tetragonal HgMn4Te4 in I4/mmm was studied in r2SCAN+rVV10, where its density ρ equals 5.92 g cm⁻³, its E_hull (compound itself excluded from the hull) equals 29 meV atom⁻¹ and its cohesive energy equals 3.21 eV/atom.
Within r²SCAN, Cd2Sb2O7 in P3121 is found to have a density ρ of 7.04 g cm⁻³, an E_hull (compound itself excluded from the hull) of 13 meV atom⁻¹ and a cohesive energy of 3.96 eV/atom.
hexagonal C3IMg19N7S2 in P6_3/mmc was studied in r²SCAN, where its density ρ equals 2.77 g cm⁻³ and its cohesive energy equals 3.68 eV/atom.
YMnTe3 in Pnma was studied in r2SCAN+rVV10, where its density ρ equals 6.58 g cm⁻³, its E_hull (compound itself excluded from the hull) equals 80 meV atom⁻¹, its cohesive energy equals 4.06 eV/atom and its density of states at the Fermi level equals 0.24 per eV per atom.
tetragonal Be6Co5Cu3 in P4/mmm was studied in GGA-PBEsol, where its density ρ equals 7.06 g cm⁻³, its E_hull (compound itself excluded from the hull) equals 57 meV atom⁻¹ and its density of states at the Fermi level equals 0.66 per eV per atom.
Nb4V3Mn11 in P4/mmm was studied in GGA-PBEsol, where its density ρ equals 8.39 g cm⁻³, its E_hull (compound itself excluded from the hull) equals 198 meV atom⁻¹ and its density of states at the Fermi level equals 1.05 per eV per atom.
Within r²SCAN, ilmenite-type ZnGeO3 in R-3 is found to have a density ρ of 6.24 g cm⁻³, an E_hull (compound itself excluded from the hull) of 16 meV atom⁻¹ and a cohesive energy of 4.50 eV/atom.
InVTe3 in C2/m was studied in r2SCAN+rVV10, where its density ρ equals 6.01 g cm⁻³, its E_hull (compound itself excluded from the hull) equals 94 meV atom⁻¹, its cohesive energy equals 3.43 eV/atom and its density of states at the Fermi level equals 0.33 per eV per atom.
Cr2Ru3Al in P-3m1 was studied in r²SCAN, where its density ρ equals 9.10 g cm⁻³, its E_hull (compound itself excluded from the hull) equals 58 meV atom⁻¹, its cohesive energy equals 5.10 eV/atom and its density of states at the Fermi level equals 0.79 per eV per atom.
Within r²SCAN, rhombohedral Mg2N4TiV in R-3m is found to have a density ρ of 4.45 g cm⁻³, an E_hull (compound itself excluded from the hull) of 23 meV atom⁻¹, a cohesive energy of 5.36 eV/atom and a density of states at the Fermi level of 0.10 per eV per atom.
Within r²SCAN, orthorhombic Si5Ti2 in Cmcm is found to have a density ρ of 3.79 g cm⁻³, an E_hull (compound itself excluded from the hull) of 60 meV atom⁻¹, a cohesive energy of 5.08 eV/atom and a density of states at the Fermi level of 0.25 per eV per atom.
SiP2O7 in P-1 was studied in r²SCAN, where its density ρ equals 3.30 g cm⁻³, its E_hull (compound itself excluded from the hull) equals 53 meV atom⁻¹ and its cohesive energy equals 5.59 eV/atom. As measured, SiP2O7 (AIII, monoclinic, P21/c) has a density of 3.046 g/cm³ (single crystal, X-ray density, X-ray diffraction).
NbSeF2 in Cmmm was studied in r²SCAN, where its density ρ equals 5.63 g cm⁻³, its E_hull (compound itself excluded from the hull) equals 36 meV atom⁻¹ and its cohesive energy equals 5.06 eV/atom.
Within r2SCAN+U+rVV10, monoclinic Fe2O3·2H2O in C2 is found to have a density ρ of 2.80 g cm⁻³ and an E_hull (compound itself excluded from the hull) of 128 meV atom⁻¹.
Within r²SCAN, rhombohedral Ca4O5Ti in R-3m is found to have a density ρ of 3.71 g cm⁻³, an E_hull (compound itself excluded from the hull) of 92 meV atom⁻¹ and a cohesive energy of 5.77 eV/atom.
trigonal Ga2Mg3O4 in P-3m1 was studied in r²SCAN, where its density ρ equals 4.38 g cm⁻³, its E_hull (compound itself excluded from the hull) equals 177 meV atom⁻¹, its cohesive energy equals 4.67 eV/atom and its density of states at the Fermi level equals 0.12 per eV per atom.